DFT results

compound, symmetry, system, theory, remark, result
In₃GaN₄, Cc, -, PBEsol, doubtful: it relaxed to a cell whose proportions differ from the given one's by over 8%, atomic volume 14.4 Å^3/atom
YGa₃N₄, P3m1, -, PBE, -, calculated Eg^dir 1.477 eV
BiSbSe₃, -, "free-standing 2D crystal, biaxially strained in plane by +4.8%", LDA, -, lowest q = 0 optical phonon frequency ν_opt (minus sign if imaginary) 46.44 cm-1
AgNS2, Imm2, at 2 GPa, r2SCAN+D3(BJ), -, DOS near EF (about ±0.2 eV) 0.395 states/eV per atom; mean magnitude of the group velocity on the Fermi surface 4.948 10⁵ m/s
Al₄Se₃S, P3m1, -, PET-OMAD-S+D3(BJ) (machine-learned potential), -, lowest q = 0 optical phonon frequency ν_opt (minus sign if imaginary) 30.67 cm-1
Ti3Ta2Nb2N7, R3m, -, PET-OMAD-S (machine-learned potential), -, atomic volume 10.0 Å^3/atom
IrNiCuAl, P4mm, -, PBEsol, -, DOS near EF (about ±0.2 eV) 0.665 states/eV per atom; mean magnitude of the group velocity on the Fermi surface 3.181 10⁵ m/s
GeSi₂O₆, C2, uniaxially strained by -1.6% along [001], PBE0, -, calculated E_gap 7.26 eV
PtCu3, C2/m, -2.25% biaxial strain in the (100) plane, PBEsol+SOC, -, DOS near EF (about ±0.2 eV) 0.407 states/eV per atom; mean magnitude of the group velocity on the Fermi surface 5.764 10⁵ m/s
Ca3SbPO8, R3m, -, PBEsol, -, enthalpy of formation -2.51 eV per atom
W₃MoS₄Se₄, P3m1, uniaxially strained by +2.4% along [11̄00], vdW-DF, -, calculated Eg^dir 1.116 eV
Al₃Ga₂PAs₄, R3m, -, PBE+D3(BJ), -, hole effective mass (harmonic mean over directions) 0.188 m_0